First-principles data

[HSE06 at r2SCAN's lattice] hexagonal La2O3 (space group P-3m1, No. 164), lanthanum-site silicon (SiLa), q = -1, point group Cs (remark: the structure may be metastable in r2SCAN): ⟨d(Si–O)⟩ over 2 O neighbors of the defect Si = 1.725 Å